DFT results

r²SCAN gives the (011) surface of Pd4GaGe3 (space group Pm) a surface energy of 1.09 J/m². r²SCAN gives the (001) face of Cr4Al3ZnMg4S16 (space group P2/m) a surface energy of 0.59 J/m². r²SCAN predicts that the (103) surface of BaLaGaO4 (space group P212121) has a surface energy of 1.06 J/m². r²SCAN predicts that the (1-10) face of Al7In24BN32 (space group P1) has a surface energy of 1.41 J/m². r²SCAN+rVV10 gives the (210) surface of Cd4MnTe5 (space group I-4) a surface energy of 0.40 J/m². r²SCAN+rVV10 gives the (100) face of Al3Sr3N5 (space group P-1) a surface energy of 1.20 J/m². r²SCAN gives the (100) face of Mg4Cu8Ge4NTe15 (space group Cm) a surface energy of 0.38 J/m². r²SCAN+rVV10 predicts that the (20-21) surface of RbYTe2 (space group P63/mmc) has a surface energy of 0.52 J/m².